{"compound": "CsCl-type ZrCo", "system": "(111) facet, half a layer of Co termination above Zr", "method": "DFT (r2SCAN)", "change in distance of the outermost Co atoms from the slab midplane on relaxation [Å]": -0.54}
{"compound": "C3H6MnN4O4", "space_group": "No. 29", "system": "(110) facet, H termination above H3O, from the bulk band edges", "method": "hybrid DFT (HSE06)", "electron affinity (EA) [eV]": 1.96}
{"compound": "Sr2ZnBiP", "space_group": "No. 11", "system": "(10-1) facet, Bi termination above Sr, from the bulk band edges", "method": "r2SCAN+rVV10", "ionization potential (IP) [eV]": 3.41}
{"compound": "RuP3O9", "space_group": "P-1", "system": "(01-1) surface, ending in O over P", "method": "DFT (r2SCAN)", "atom-projected moment m of the Ru atoms closest to the surface [μ_B]": 1.04}